Simulation summary

According to DFT (PBEsol), Ba1 Bi1 Br1 Ca1 (R-3m, No. 166) has a reciprocal of the direction-averaged inverse hole effective mass of 1.991 m₀, a Hill shear modulus of 12.83 GPa, a VRH Young's modulus of 33.53 GPa, a C11 of 45.23 GPa and a C12 of 24.87 GPa.
According to BEEF-vdW, Cu2 S3 Zr1 (P2_1/m, No. 11) (remark: doubtful) has a reciprocal of the direction-averaged inverse hole effective mass of 1.093 m₀.